## a Ga vacancy near the interface of pseudomorphic Al0.5Ga0.5N on GaN(0001), 6.2 Å into the GaN from interface 1, the Ga face, (0001), of GaN against Al0.5Ga0.5N, at a site bonded to 4 N
hybrid DFT (HSE06) results
remark: one site in one model; the defect moves or rebonds away from this site; this method missed its lab check
14N isotropic hyperfine interaction at the main spin-bearing atom, charge state +2: 67.0 MHz

## O vacancy with 2 N in place of 2 O beside it near the interface of amorphous HfO$_2$ on amorphous In$_2$O$_3$, 6.5 angstroms inside the In$_2$O$_3$ (amorphous) from interface 1
hybrid DFT (HSE06) results
remark: one site in one model; involves a charge at which two N have bonded as N2 or its anion; the defect moves or rebonds away from this site; this method missed its lab check
14N isotropic hyperfine interaction at the main spin-bearing atom, charge state +5: 8.4 MHz